DFT results

cubic PdAsS (P213, cubic) was studied in r²SCAN, where its Vzz at the As nucleus equals 14.1 ×10²¹ V/m², its EFG asymmetry parameter η at the As site equals 0.00, its magnitude of CQ(As) equals 106 MHz, its max. NQR freq. (As) equals 52.9 MHz, its Vzz at the S nucleus equals 7.21 ×10²¹ V/m² and its EFG asymmetry parameter η at the S site equals 0.00.